Calculated properties

Q: What does DFT (LDA) give for a P_{Mo} center in MoO3-II (P21/m, #11) (25% P-doped)?
A: The M_tot per cell is 1 μB and the largest atomic spin magnetic moment is 0.290 μB.

Task: estimate the SOGGA11 result for a Ta_{Fe} (q = 0) center in intermetallic Ta5Mo4Fe (P4/mmm, #123) (40-atom supercell) (remark: doubtful).
Answer: M_tot per cell 0.634 μB